DFT results

* Cs2SnCl4I2 (space group I4/mmm): DFT (PBEsol) K0 11 GPa